DFT results

- hexagonal HfZrN2 (P-6m2, No. 187), P_{N} (site 2 of 4), with 4.17% phosphorus: PBE density of states within about 0.4 eV of the Fermi level 0.268 states/eV per atom
- CuAl2S4, Ge_{Al} (4-fold site) in a sheet, 1/8 substitution: AM05 density of states within about 0.4 eV of the Fermi level 0.362 states/eV per atom
- cubic Zr3Cu2Zn (Fd-3m, No. 227), neutral Cu_{Zr}, supercell of 24 atoms: PBE density of states within about 0.4 eV of the Fermi level 0.962 states/eV per atom
- Ti4NbN5 (R-3m): PBEsol density of states within about 0.4 eV of the Fermi level 0.415 states/eV per atom
- NbWMo (P3m1): PBEsol density of states within about 0.4 eV of the Fermi level 0.508 states/eV per atom
- ZrSi2 (Cmcm), neutral Zr vacancy, 30-atom cell: PBE density of states within about 0.4 eV of the Fermi level 0.247 states/eV per atom
- tetragonal Ti8N5 (P-4m2, No. 115): SCAN density of states within about 0.4 eV of the Fermi level 0.551 states/eV per atom
- Pt3In7 (Im-3m): optB88-vdW (remark: doubtful) density of states within about 0.4 eV of the Fermi level 0.292 states/eV per atom